Calculated properties

Within ωB97X-D3(BJ), the gas-phase silylation Rh(acac)(cod) + SiHCl3 → Rh(SiCl3)(cod) + Hacac (Hacac: acetylacetone (enol), acac: acetylacetonate, cod: 1,5-cyclooctadiene) (remark: an atom bridges the metal and another atom in the product) is found to have a r_Rh–Si (new bond in product 1) of 2.23 Å, a Mayer's bond order for the new rhodium-silicon bond in the first-listed product of 0.92 and a Hirshfeld charge of Rh in the first product of 0.15 e.